Calculated properties

At the MACE-MPA-0 (machine-learned potential) level, Sc3TaO7 (C222_1) (-1% biaxial strain in the (001) plane) shows a strain energy per atom of 1.960 meV per atom and a mean in-plane stress σ∥ (positive = tensile) of -2.655 GPa.
At the optB88-vdW level, ordered Ga0.5Al0.5As0.5Sb0.5 (P3m1) (+2% biaxial strain in the (0001) plane) shows a cell volume per atom of 28 Å^3/atom.
According to PBE, Li5SbO5 (C2/m) (remark: doubtful) has a hole conductivity effective mass (directional harmonic mean) of 1.418 mₑ.
According to PBE, YF3 (Pnma) (+3% biaxial strain in the (001) plane) has a strain energy per atom of 8.629 meV per atom and a mean in-plane stress σ∥ (positive = tensile) of 3.229 GPa.